Formula  Symmetry  Case  Method  Strain normal to the (001) plane [%]
Sr2Ti2Sb2OF2  I4/mmm  +1.5% biaxial strain in the (001) plane  PBE  -1.653